Simulation summary

Formula & Case & Method & Remark & IR band intensity per simulation cell (electric field along the surface normal) [km/mol] \\
\hline
α-cristobalite SiO2(101) slab bearing 4.9 single silanols (≡Si-OH) per square nanometer of surface & band of the bend of OH bonded to Si (mixed with the Si-O stretch of OH bonded to Si; the lower in wavenumber of 2 such; 2 modes per cell) at the reacting site after the step Hf-O-H* + AlMe3 → Hf-O-AlMe2* + CH4 (earlier: HfCl4 binds at O-H and loses Cl as HCl, then H2O replaces the grafted group's Cl with OH, releasing HCl (three times)), cell covering 1.6 square nanometres & rev-vdW-DF2 & not checked against measurements; the product may have lower forms & 73 \\
H-terminated Si(100)-(2×1) (one H per dimer atom) & band of the bend of CH bonded to two C (the 6th highest in wavenumber of 9 such; one mode per cell) at the reacting site after the step Si-H* + SiPh(OMe)3 → Si-SiPh(OMe)2* + MeOH, cell covering 1.2 square nanometres & r2SCAN+rVV10 & not checked against measurements; the product may have lower forms & 0.0 \\
amorphous InGaZnO4 with a surface OH density of 6.9 nm⁻² & band of the bend of OH bonded to Ga and In (the higher in wavenumber of 2 such; one mode per cell) at the reacting site after the step O-Si(SiCl3)Cl2* + H2O → O-Si(SiCl3)Cl(OH)* + HCl (earlier: Si2Cl6 binds at O-H and loses Cl as HCl; SiCl3 = trichlorosilyl), cell covering 1.2 square nanometres & rev-vdW-DF2 & not checked against measurements; one small patch, and a learned potential made the glass; the product may have lower forms & 2.3 \\
NH2/NH-terminated β-Si3N4(10-10) (4.5 NH2 nm⁻², 4.5 NH nm⁻²) & band of the N-H stretch of NH bonded to two Si (5 modes per cell) at the reacting site before the step N-H* + HfCl4 → N-HfCl3* + HCl, cell covering 1.3 square nanometres & r2SCAN+rVV10 & not checked against measurements & 17 \\
hydroxylated m-HfO2(-111) with 2.3 terminal and 2.3 bridging OH groups per nm² & band of the bend of OH bonded to Al and Hf (the higher in wavenumber of 2 such; one mode per cell) at the reacting site after the step O-H* + AlMe3 → O-AlMe2* + CH4, cell covering 1.3 square nanometres & r2SCAN+rVV10 & not checked against measurements; the product may have lower forms & 81 \\